First-principles data

formula & symmetry & functional & electron density of states mass [m_e] & effective density of conduction states at 300 K [per cm³] & distance to the next conduction band [eV] & hole mass [m_e] & hole density of states mass [m_e] & effective density of valence states at 300 K [per cm³] \\
\hline
Rb5KI6 & C2/m & r2SCAN+rVV10 & 0.34 & 4.9e+18 & 1.37 & 2.5 & 4.4 & 2.3e+20 \\